Simulation summary

A (100)-oriented film of LaFeSi (lanthanum iron silicide) (about 8 Å thick (on the ordered crystal's own axes)) was studied in PW91, where its D(E) averaged from about 0.2 eV below to about 0.2 eV above E_F equals 1.188 states/eV per atom.
V4Fe4Bi3Sb (P-43m) was studied in PBEsol (remark: doubtful: the gap is so narrow that the bands may be inverted), where its direction-averaged hole mass m_h (harmonic mean) equals 1.026 m₀.
K3Mo2O7I (P6_3/mmc) was studied in PBEsol, where its ΔH_f equals -2.05 eV per atom.
Within PBE+D3(BJ), a two-dimensional crystal of 1T-Nb2CS2 (P-3m1) (1 layer) is found to have a D(E) averaged from about 0.2 eV below to about 0.2 eV above E_F of 0.280 states/eV per atom.
ordered NbAs0.25P0.75 (Cm) was studied in LAK (remark: doubtful: it includes the strain energy of another functional's geometry), where its ΔH_f equals -0.95 eV per atom.
Within PBE, a two-dimensional crystal of Sb2Se3 is found to have a CBM depth below vacuum of 4.97 eV.
Within MEAM (force field), Fe3Co10Ni intermetallic (P3m1) is found to have a bulk elastic modulus of 203 GPa.
Within SevenNet-0 (machine-learned potential), the (11-20) surface of MoP (molybdenum phosphide) (P-6m2) (8.0 Å film) is found to have a γ_surf of 1.50 J/m2.
Experimentally, bulk CuAlTe2 (I-42d) has a band gap of 2.06 eV. Within HSE06, the (110) chalcopyrite CuAlTe2 surface (6.4 Å film) is found to have a calculated minimum direct band gap of 0.907 eV.
A neutral tungsten-on-selenium antisite defect (site 2 of 3) in NbWSSe3 (P3m1) (24-atom cell) was studied in rev-vdW-DF2, where its mean radial shift ⟨Δr⟩ of the defect's first neighbours (negative if inward) equals -0.307 angstrom and its maximum host-atom displacement equals 0.349 angstrom.
The (100) surface of HfSnS4 (hafnium tin sulfide) (P2_1) (18.6 Å film) was studied in RPBE, where its calculated band-gap energy equals 0.64 eV.
Mg2SnSiP4 (I-4) was studied in MACE-MPA-0 (machine-learned potential), where its modulus of rigidity (Hill average) equals 28.66 GPa, its Young's modulus (Voigt–Reuss–Hill average) equals 76.53 GPa, its ω_max(Γ) of the simulation cell equals 407.7 cm^-1, its formation energy referenced to the I-42d phases of MgSiP2 and MgSnP2 equals -8.266 meV atom⁻¹, its Poisson's ratio ν_H in the Hill approximation equals 0.335 and its polycrystalline P-wave velocity equals 6.357 km s⁻¹.
A neutral germanium-on-tin antisite defect in SnSi3C2Ge2 (P3m1) (32-atom cell) was studied in r2SCAN (remark: doubtful), where its D(E) averaged from about 0.4 eV below to about 0.4 eV above E_F equals 0.097 states/eV per atom.
Within PBEsol, the (100) surface of TiNbO4 (Cmmm) (9.9 Å film) is found to have a work function of 4.78 eV.
Within r2SCAN, the (110) surface of NbRh intermetallic (P4/mmm) (8.0 Å film) is found to have a work function of 4.38 eV.
Within optB88-vdW, the (001) orthorhombic FeTe2 surface (3.8 Å film) is found to have a work function of 4.56 eV.
The (100) surface of Ta3Ga2 intermetallic (P4/mbm) (10.3 Å film) was studied in PBE, where its work function equals 4.37 eV.
The (11-20) surface of NbS (P-6m2) (6.5 Å film) was studied in PBEsol, where its D(E) averaged from about 0.2 eV below to about 0.2 eV above E_F equals 0.656 states/eV per atom.
the (101) tetragonal YBa2Cu3O6 surface (P4/mmm) (11.1 Å film) was studied in MACE-MPA-0 (machine-learned potential), where its γ_surf equals 0.82 J/m2.
Titanium incorporated on the silicon sublattice in Ba3SiO5 (I4/mcm) (1 in 4) was studied in HSEsol, where its calculated largest gap near E_F equals 4.501 eV and its calculated gap between the highest occupied and lowest unoccupied levels equals 4.501 eV.
Within PBEsol, the (100) surface of Nb4V2C3N3 (C2/m) (13.7 Å film) is found to have a calculated band-gap energy of 0.00 eV.
Within WC, BaS2 (C2/c) (remark: doubtful) is found to have a direction-averaged hole mass m_h (harmonic mean) of 1.379 m₀.
Within r²SCAN+SOC, the (110) LiGe2N3 surface (Cmc2_1) (9.6 Å film) (remark: doubtful: it includes the strain energy of another functional's geometry) is found to have a γ_surf of 1.52 J/m2.
Gallium incorporated on the tungsten sublattice (site 2 of 4) in ordered WSe1.25Te0.75 (P3m1) (1 in 12) was studied in PBE (remark: doubtful: it includes the strain energy of another functional's geometry), where its ΔE_sub equals 2.38 eV.
Bismuth incorporated on the tin sublattice (site 2 of 2) in Li2Sn5 intermetallic (P4/mbm) (10% Bi) was studied in LAK (remark: doubtful), where its D(E) averaged from about 0.4 eV below to about 0.4 eV above E_F equals 0.317 states/eV per atom.
Within rev-vdW-DF2, TiGePTe2 (R3m) is found to have a calculated band-gap energy of 0.00 eV.
PtNiGe2 (Pmn21) was studied in LDA, where its ΔH_f equals -0.43 eV per atom.
Within PBEsol, a neutral magnesium-site vacancy in MgSn2O4 (magnesium tin oxide) (Imma) (28-atom cell, from the pure elements) (remark: doubtful: it includes the strain energy of another functional's geometry) is found to have a formation energy of 3.94 eV.
When TlInTe2 (I4/mcm) is measured, the band gap is 0.86 eV (indirect). Within HSE06@PBE, TlSe-type TlInTe2 is found to have a calculated largest gap near E_F of 1.001 eV and a calculated gap between the highest occupied and lowest unoccupied levels of 1.001 eV.
Ga substituting for Ru in Sr2RuSnO6 (I4/m) (1 in 4) was studied in r2SCAN, where its net magnetic moment of the simulation cell (spin only) equals 7 Bohr magnetons and its maximum local spin moment equals 1.301 Bohr magnetons.
Within PBE, Si substituting for As in Ga2AlP2As (P3m1) (1 in 4) (remark: doubtful: the moment doesn't fit the electron count, so bands are partly filled on this k-mesh) is found to have a net magnetic moment of the simulation cell (spin only) of 0.545 Bohr magnetons and a maximum local spin moment of 0.077 Bohr magnetons.
Within PBE0@PBE, the (11-20) ZnSiN2 surface (R3m) (6.2 Å film) is found to have a valence band maximum below the vacuum level of 7.03 eV.